First-principles data

* MnLi<sub>3</sub>O<sub>3</sub> (space group P4<sub>2</sub>/mnm, no. 136): PBE+U net spin moment 0.00 Bohr magnetons per atom
* AgLiGeS<sub>3</sub> (space group P2<sub>1</sub>, no. 4), (001) biaxial strain, ε<sub>∥</sub> = +2%, ε<sub>⊥</sub> = 0: PBE strain-induced change in total energy 4.693 meV/atom, mean in-plane stress σ<sub>∥</sub> (positive = tensile) 1.660 GPa
* CuYOS (space group P-6m2, no. 187): PBEsol volume 20.6 Å^3/atom
* h-boron nitride: PBE (remark: doubtful) harmonic mean of the directional hole effective masses 0.936 m_0
* Sn<sub>3</sub>CuAu<sub>2</sub> (space group P-3m1, no. 164), uniaxially strained by -2% along [1-100]: PET-OMat-S (machine-learned potential) strain-induced change in total energy 1.550 meV/atom, applied uniaxial stress (σ > 0 for tension) -0.986 GPa
* ordered Hf<sub>0.5</sub>Ti<sub>0.5</sub>Si (space group P2<sub>1</sub>/m, no. 11), +2.4% (001) biaxial strain: LAK D(E) averaged from about 0.2 eV below to about 0.2 eV above E<sub>F</sub> 0.252 states/eV per atom
* ordered PbGe<sub>0.25</sub>Sn<sub>0.75</sub> (space group P2, no. 3): LAK D(E) averaged from about 0.2 eV below to about 0.2 eV above E<sub>F</sub> 0.141 states/eV per atom
* sodium cuprate(III) (NaCuO<sub>2</sub>) (space group P4/mmm, no. 123): SevenNet-l3i5 (machine-learned potential) energy difference ΔE with respect to the Cmcm phase 230.5 meV/atom
* NiFeH<sub>4</sub> (space group Cmmm, no. 65): PBEsol formation energy per atom 0.04 eV/atom
* Pb2HfNbO6 (space group I4mm): PBE D(E) averaged from about 0.2 eV below to about 0.2 eV above E<sub>F</sub> 0.393 states/eV per atom
* TiBi<sub>2</sub>ScO<sub>6</sub> (space group R3, no. 146), -3% (0001) biaxial strain: r2SCAN+rVV10 calculated bandgap energy 0.00 eV
* NiCo<sub>2</sub>Fe (space group P4/mmm, no. 123): MS2 net spin moment 1.64 Bohr magnetons per atom
* Mn3PtO (space group P-4m2), +1.6% uniaxial strain along [110]: r²SCAN volume 13.5 Å^3/atom
* WNbMoC<sub>3</sub> (space group P3m1, no. 156): SCAN (remark: doubtful: it includes the strain energy of another functional's geometry) formation energy per atom -0.04 eV/atom
* ScGaAl2N4 (space group Cm): PBEsol (remark: without LO-TO splitting) highest optical phonon frequency at Γ 706 cm^-1
* L12 Pt<sub>3</sub>Pd, +3.6% shear deformation between [110] and [001]: PBEsol (remark: doubtful) average band velocity magnitude at E<sub>F</sub> 2.958 10⁵ m/s
* AlIn<sub>3</sub>Sc<sub>2</sub>N<sub>6</sub> (space group Pmm2, no. 25), pressurized to 4 GPa: PBEsol length of lattice vector a 3.153 Å, lattice parameter b 4.512 Å, c-axis lattice parameter 9.493 Å, ρ<sub>calc</sub> 6.706 g/cm³, nearest-neighbor distance averaged over all atoms 2.186 Å
* WNi (space group P4/mmm), +0.8% biaxial strain in the (001) plane: r²SCAN volume 13.2 Å^3/atom
* LuYLa<sub>2</sub>O<sub>6</sub> (space group Pm, no. 6), -1.6% (100) biaxial strain: PBE strain-induced change in total energy 5.632 meV/atom, mean in-plane stress σ<sub>∥</sub> (positive = tensile) -3.836 GPa
* SnCdCu<sub>2</sub>O<sub>4</sub> (space group P4mm, no. 99): r2SCAN+rVV10 (remark: doubtful) net spin moment 0.07 Bohr magnetons per atom
* Li2TaSbO6 (space group R3): PET-OMat-S (machine-learned potential) lowest optical phonon frequency at Γ (imaginary shown as negative) 151.4 cm^-1
* Sn<sub>2</sub>NiCu<sub>2</sub>Ag<sub>3</sub> (space group Pmm2, no. 25): LDA volume 15.5 Å^3/atom
* Zn<sub>2</sub>CdSeTe<sub>2</sub> (space group Cm, no. 8): optB88-vdW calculated smallest direct gap 0.602 eV
* ordered Hf<sub>0.5</sub>Ti<sub>0.5</sub>O<sub>2</sub> (space group P2<sub>1</sub>/c, no. 14): HSE06 calculated smallest direct gap 3.767 eV